DFT results

formula; symmetry; system; functional; remark; diffusion activation energy at constant vacancy concentration [eV]
hexagonal Ti5Si3; P63/mcm, no. 193; vanadium diffusion by exchange with a vacancy, substitutional on the Ti site, paired with V_Ti; optB86b-vdW on r2SCAN geometries; the same calculation in r2SCAN missed its lab check; 3.00
cubic ZrC; Fm-3m, no. 225; Ag diffusion by exchange with a vacancy, substitutional on the C site, paired with V_C; PBEsol on r2SCAN geometries; the same calculation in r2SCAN missed its lab check; 3.11
tetragonal WSi2; I4/mmm, no. 139; vanadium diffusion by exchange with a vacancy, substitutional on the W site, paired with V_W; RPBE on r2SCAN geometries; "the same calculation in r2SCAN missed its lab check; may not be converged with the cell's size; an upper bound"; 6.46
cubic AlOs; Pm-3m, no. 221; Si diffusion by exchange with a vacancy, substitutional on the Al site, paired with V_Al; PBEsol on r2SCAN geometries; "the same calculation in r2SCAN missed its lab check; an upper bound"; 3.72
IrAl; Pm-3m; Y migration by the vacancy mechanism, on Al's site, paired with a vacancy of Al; optB86b-vdW on r2SCAN geometries; the same calculation in r2SCAN missed its lab check; 2.11
tetragonal Ti2CN; I41/amd, no. 141; Sb diffusion by exchange with a vacancy, ordered alloy, substitutional on the Ti site, paired with a Ti vacancy; optB86b-vdW on r2SCAN geometries; the same calculation in r2SCAN missed its lab check; 3.98
cubic Ni3Si; Pm-3m, no. 221; Cd diffusion by exchange with a vacancy, substitutional on the Ni site, paired with V_Ni; RPBE on r2SCAN geometries; "the same calculation in r2SCAN missed its lab check; an upper bound"; 0.66
orthorhombic ZrSi2; Cmcm, no. 63; Ni diffusion by exchange with a vacancy, Zr-site substitution with a V_Zr partner, c < a < b setting; RPBE on r2SCAN geometries; the same calculation in r2SCAN missed its lab check; 3.14